GAM gives PdCuAl2 [Fm-3m] an energy of formation of -0.48 eV per atom.
DFT (PBEsol) gives rhombohedral Hg2 Se1 Te4 Zn3 [R3m] an energy of formation of -0.30 eV per atom.
vdW-DF-cx predicts that tetragonal Pd1 Rh1 Sc2 [P4/mmm] has an energy of formation of -0.94 eV per atom.
TM predicts that tetragonal Al2 Li1 Na1 S4 [I-4] has an energy of formation of -1.28 eV per atom.
DFT-LDA gives tetragonal Ir1 Mg1 Pt1 Ti1 [I-4m2] (remark: doubtful: it includes the strain energy of another functional's geometry) an energy of formation of -0.81 eV per atom.
MACE-MPA-0 (machine-learned potential) predicts that tetragonal Ba1 Ge2 Pd1 Si1 [I4mm] has an energy of formation of -0.53 eV per atom.
vdW-DF-C09 gives cubic Au1 La1 Pd1 Y1 [F-43m] (remark: doubtful: it includes the strain energy of another functional's geometry) an energy of formation of -0.76 eV per atom.
r2SCAN+SOC gives tetragonal La1 P1 Pt5 [P4/mmm] an energy of formation of -0.65 eV per atom.
HSE06 hybrid DFT gives Na3TaSe3S [Cm] an energy of formation of -1.12 eV per atom.
DFT (PBEsol) predicts that rhombohedral Cl2 N1 Na5 [R-3m] has an energy of formation of -0.79 eV per atom.
DFT (PBEsol) predicts that cubic As1 K1 Na2 [Fm-3m] has an energy of formation of -0.36 eV per atom.
r2SCAN+SOC gives monoclinic La4 N2 Se3 [C2/c] an energy of formation of -2.14 eV per atom.
DFT-LDA predicts that tetragonal Se1 Sr2 Te1 [P4/mmm] (remark: doubtful: it includes the strain energy of another functional's geometry) has an energy of formation of -1.88 eV per atom.
DFT (PBEsol) gives rhombohedral O6 Pb1 Ru1 Sc2 [R3] an energy of formation of -2.22 eV per atom.
LAK gives trigonal Ir1 Pt2 [P-3m1] an energy of formation of 0.07 eV per atom.
DFT (PBEsol) predicts that rhombohedral Au1 S2 Y1 [R-3m] has an energy of formation of -1.28 eV per atom.
r2SCAN meta-GGA gives tetragonal Nb1 Ni2 Zn1 [P4/mmm] an energy of formation of -0.22 eV per atom.
PET-MAD-S 1.6 (machine-learned potential) predicts that rhombohedral Al1 Bi1 F6 [R-3] (remark: doubtful: it relaxed to a cell whose proportions differ from the given one's by over 8%) has an energy of formation of -3.21 eV per atom.
r2SCAN meta-GGA gives tetragonal Be2 Li2 P1 Sb1 [P4mm] an energy of formation of -0.43 eV per atom.
DFT (PBEsol) gives monoclinic Ba1 Na2 S2 Se2 Sn1 [C2] an energy of formation of -1.16 eV per atom.
MACE-MPA-0 (machine-learned potential) predicts that monoclinic Cd1 Cl1 I1 O2 Pb1 Sr1 [Cm] has an energy of formation of -1.69 eV per atom.
N12 gives tetragonal Ge2 Rh1 Si1 Sr1 [I4mm] an energy of formation of -0.59 eV per atom.
r2SCAN meta-GGA gives orthorhombic Cu1 In3 La4 [Pmm2] an energy of formation of -0.47 eV per atom.
MS-PBEl predicts that hexagonal Al1 Pd1 Ti1 [P-62m] has an energy of formation of -0.72 eV per atom.